Computed values

rev-vdW-DF2 predicts that atomic Si adsorbed on Si-terminated tetragonal WSi2(112) precovered with 12.9 O per nm² (1.24 nm² cell) (remark: the surface itself rearranges; the layer rearranges into a higher form than its reference, and a lower one may exist; may include a further rebuilding of the surface) has a net Bader charge of the adsorbate of 0.16 e, a work function change upon adsorption, ΔΦ of 0.02 eV and a largest harmonic frequency of the adsorbed species of 344 cm-1.

r2SCAN+rVV10 gives acetylacetone (enol) adsorbed on fluorinated rutile GeO2(110), with 5.6 terminal F and 5.6 bridging F per nm² (coverage 0.93 per nm², intact) (remark: the gap nearly closes, so it's sensitive to the cell and method) a net Bader charge of the adsorbate of 0.14 e and a VL shift upon adsorption of -0.94 eV.

rev-vdW-DF2 predicts that atomic O adsorbed on Mo(321) precovered with 9.0 CO per nm² (1.11 nm² cell) (remark: the layer rearranges into a higher form than its reference, and a lower one may exist; the layer has a lower arrangement that the search missed; the search may have missed a lower arrangement of the layer) has a net Bader charge of the adsorbate of -1.02 e, a work function change upon adsorption, ΔΦ of -0.04 eV and a largest harmonic frequency of the adsorbed species of 529 cm-1.

r2SCAN+rVV10 gives BCl3 adsorbed on 4H-SiC(000-1), with one H on each top C atom (coverage 1.02 per nm², intact) a net Bader charge of the adsorbate of -0.01 e and a VL shift upon adsorption of -0.01 eV.

rev-vdW-DF2 gives SiHCl$_{3}$ adsorbed on (100)-oriented CoSi with Co/Si termination after predeposition of 13.7 Si atoms/nm² (1.17 nm² cell) a net Bader charge of the adsorbate of -0.07 e, a work function change upon adsorption, ΔΦ of 0.17 eV and a largest harmonic frequency of the adsorbed species of 2200 cm-1.

r2SCAN+rVV10 predicts that the Cl$_{2}$ + bare rutile SnO$_{2}$(110) system (coverage 0.78 per nm², intact) (remark: at best metastable, as a reacted form is lower in r2SCAN+rVV10) has a net Bader charge of the adsorbate of -0.07 e and a VL shift upon adsorption of -0.13 eV.

rev-vdW-DF2 predicts that Sc(CH$_{3}$NCH$_{2}$) on a ScSi(010) surface terminated by both Sc and Si atoms (indexed with c < a < b) has a net Bader charge of the adsorbate of -0.34 e, a work function change upon adsorption at one adsorbate per 1.16 nm² of 0.06 eV and a largest harmonic frequency of the adsorbed species of 2952 cm-1.

r2SCAN+rVV10 gives N2H4 adsorbed on bare Pd(111) (coverage 0.95 per nm², intact) a net Bader charge of the adsorbate of 0.26 e and an adsorption-induced work function change of -0.64 eV.

r2SCAN+rVV10 gives WCl$_{5}$ adsorbate on a clean In$_{0.5}$Ga$_{0.5}$As(110) substrate (coverage 0.69 per nm², intact) (remark: the gap nearly closes, so it's sensitive to the cell and method; the alloy is an ordered stand-in) a net Bader charge of the adsorbate of -0.51 e, a VL shift upon adsorption of 0.38 eV and an absolute net spin population of the adsorbate from Hirshfeld analysis of 1.03 μ_B.

rev-vdW-DF2 predicts that atomic H adsorbed on Ni/Si-terminated NiSi(111) precovered with 1.9 dmap per nm² (1.54 nm² cell, dmap: 1-dimethylamino-2-propoxide) (remark: the layer rearranges into a lower form than its reference) has a net Bader charge of the adsorbate of -0.65 e, a work function change upon adsorption, ΔΦ of 0.00 eV and a largest harmonic frequency of the adsorbed species of 1969 cm-1.

rev-vdW-DF2 gives atomic H adsorbed on Si-terminated MnP-type RhSi(011) (axes b < a < c) precovered with 12.6 H per nm² (1.58 nm² cell) a net Bader charge of the adsorbate of -0.08 e, a work function change upon adsorption, ΔΦ of 0.00 eV and a largest harmonic frequency of the adsorbed species of 1957 cm-1.

rev-vdW-DF2 gives cyclo[CCCHCHCH](ads) on Ir(100) a net Bader charge of the adsorbate of -0.41 e, a work function change upon adsorption at one adsorbate per 1.19 nm² of -0.71 eV and a largest harmonic frequency of the adsorbed species of 3119 cm-1.

rev-vdW-DF2 gives SiHI$_{2}$ adsorbed on Si-terminated Mo$_{3}$Si(110) with 8.9 × 10¹⁴ atoms/cm² of predeposited Si (1.35 nm² cell) (remark: an adsorbed state may be short-lived) a net Bader charge of the adsorbate of -0.38 e, a work function change upon adsorption, ΔΦ of 0.15 eV and a largest harmonic frequency of the adsorbed species of 1405 cm-1.

r2SCAN+rVV10 gives MgCp2 adsorbed on bare hexagonal La2O3(0001) (coverage 0.83 per nm², intact) (remark: partly dissociated, with a bond stretched by over 18%) a net Bader charge of the adsorbate of 0.08 e and a VL shift upon adsorption of 0.26 eV.

r2SCAN+rVV10 predicts that EtSH adsorbed on AlN(0001), with three F for every four top Al atoms (coverage 1.00 per nm², intact) (remark: the slab has an unscreened polarization field; a bond of the surface opens) has a net Bader charge of the adsorbate of 0.07 e and a VL shift upon adsorption of -0.02 eV.

rev-vdW-DF2 gives SiH$_{3}$SiHSiH$_{3}$ on Si-terminated C54 TiSi$_{2}$(111) with a preadsorbed fluorine density of 15.4 × 10¹⁴ atoms/cm² (1.36 nm² cell) (remark: the surface itself rearranges; the layer rearranges into a lower form than its reference; the layer has a lower arrangement that the search missed; may include a further rebuilding of the surface) a net Bader charge of the adsorbate of 0.49 e, a work function change upon adsorption, ΔΦ of -0.52 eV and a largest harmonic frequency of the adsorbed species of 2198 cm-1.

rev-vdW-DF2 gives CH$_{3}$ adsorbed on I-precovered (6.4 nm⁻²) Al-terminated Al$_{3}$Ti(110) (1.4 nm² cell) (remark: an adsorbed state may be short-lived; the layer has a lower arrangement that the search missed) a net Bader charge of the adsorbate of -0.68 e, a work function change upon adsorption, ΔΦ of -0.05 eV and a largest harmonic frequency of the adsorbed species of 3021 cm-1.

rev-vdW-DF2 gives CHCNH adsorbed on the Pt(111) surface a net Bader charge of the adsorbate of -0.04 e, a work function change upon adsorption at one adsorbate per 1.29 nm² of -0.13 eV and a largest harmonic frequency of the adsorbed species of 3393 cm-1.

rev-vdW-DF2 predicts that SiHF2 adsorbed on Si-terminated HfSi(210) (axes b < c < a) has a net Bader charge of the adsorbate of -0.67 e, a work function change upon adsorption at one adsorbate per 1.07 nm² of 0.41 eV and a largest harmonic frequency of the adsorbed species of 2085 cm-1.

rev-vdW-DF2 predicts that SiH$_{3}$CH$_{3}$ adsorbed on the silicon-terminated (112) face of tetragonal MoSi$_{2}$ already carrying 16.9 silicon adatoms per square nanometer (1.24 nm² cell) (remark: the surface itself rearranges; the layer rearranges into a lower form than its reference; the layer has a lower arrangement that the search missed) has a net Bader charge of the adsorbate of -0.04 e, a work function change upon adsorption, ΔΦ of -0.06 eV and a largest harmonic frequency of the adsorbed species of 3023 cm-1.

r2SCAN+rVV10 gives CF on OH/H-terminated Si(100)-(2×1), one of each per dimer, with the OH groups all on one side of the dimer row (coverage 0.85 per nm², intact) (remark: the surface is metastable, as it has a lower form; at best metastable, as a reacted form is lower in r2SCAN+rVV10) a net Bader charge of the adsorbate of -1.17 e, a VL shift upon adsorption of 0.33 eV and an absolute net spin population of the adsorbate from Hirshfeld analysis of 0.67 μ_B.

rev-vdW-DF2 predicts that AlH(CH3)2 adsorbed on Al-terminated RuAl(100) precovered with 11.2 CO per nm² (1.07 nm² cell) (remark: an adsorbed state may be short-lived) has a net Bader charge of the adsorbate of 0.06 e, a work function change upon adsorption, ΔΦ of 0.14 eV and a largest harmonic frequency of the adsorbed species of 3019 cm-1.

r2SCAN+rVV10 gives SiMe3(NHSiMe3) adsorbed on bare bixbyite Y2O3(111) (coverage 0.52 per nm², intact) a net Bader charge of the adsorbate of -0.07 e and a VL shift upon adsorption of -0.47 eV.

r2SCAN+rVV10 predicts that CO adsorbate on a clean TiC(100) substrate (coverage 0.82 per nm², intact) has a net Bader charge of the adsorbate of -0.59 e and an adsorption-induced work function change of 0.13 eV.

r2SCAN+rVV10 predicts that OH adsorbate on a clean ZrN(100) substrate (coverage 0.73 per nm², intact) (remark: the program warned about an electronic state) has a net Bader charge of the adsorbate of -0.71 e, an adsorption-induced work function change of 0.10 eV and an absolute net spin population of the adsorbate from Hirshfeld analysis of 0.00 μ_B.

rev-vdW-DF2 gives the AlH(CH$_{3}$)$_{2}$/CoAl(110) adsorption system (Al/Co-terminated, 3.3 PF$_{3}$/nm² preadsorbed) (0.91 nm² cell) (remark: a pose with a barely broken bond is lower; an adsorbed state may be short-lived; only a state on top of the layer, and a chemisorbed one may have been missed; it may split as it lands) a net Bader charge of the adsorbate of 0.03 e, a work function change upon adsorption, ΔΦ of 0.01 eV and a largest harmonic frequency of the adsorbed species of 3016 cm-1.

rev-vdW-DF2 predicts that Ni(CH2CHCH2)2 adsorbed on Al/Ni-terminated NiAl(110) precovered with 12.8 Al per nm² (0.94 nm² cell) (remark: the surface itself rearranges) has a net Bader charge of the adsorbate of -2.42 e, a work function change upon adsorption, ΔΦ of -0.49 eV and a largest harmonic frequency of the adsorbed species of 3135 cm-1.

r2SCAN+rVV10 gives GaN(0001) with OH on three of every four top Ga atoms and H$_{2}$O on the fourth, with adsorbed SF$_{6}$ (coverage 0.95 per nm², intact) (remark: the slab has an unscreened polarization field; the surface is metastable, as it has a lower form) a net Bader charge of the adsorbate of -0.02 e and a VL shift upon adsorption of -0.04 eV.

rev-vdW-DF2 gives CCH$_{2}$NH$_{2}$* on Co/Si-terminated CoSi$_{2}$(110) a net Bader charge of the adsorbate of -1.46 e, a work function change upon adsorption at one adsorbate per 1.21 nm² of -0.88 eV and a largest harmonic frequency of the adsorbed species of 3450 cm-1.

rev-vdW-DF2 gives surface-bound SiI$_{2}$CH$_{3}$ on silicon-terminated Mo$_{5}$Si$_{3}$(110) (remark: some starts fell apart, so it may be short-lived) a net Bader charge of the adsorbate of -0.24 e, a work function change upon adsorption at one adsorbate per 1.01 nm² of -0.12 eV and a largest harmonic frequency of the adsorbed species of 3025 cm-1.

rev-vdW-DF2 predicts that ZrCpCl2 adsorbed on Al-terminated D023-ZrAl3(110) has a net Bader charge of the adsorbate of -0.55 e, a work function change upon adsorption at one adsorbate per 1.47 nm² of -0.14 eV and a largest harmonic frequency of the adsorbed species of 3162 cm-1.

r2SCAN+rVV10 gives WCl$_{5}$ on hydroxylated β-Ga$_{2}$O$_{3}$(010) with 5.8 nm⁻² terminal and 5.8 nm⁻² bridging OH (coverage 0.73 per nm², intact) (remark: a bond of the surface opens) a net Bader charge of the adsorbate of -0.46 e, a VL shift upon adsorption of 0.85 eV and an absolute net spin population of the adsorbate from Hirshfeld analysis of 1.03 μ_B.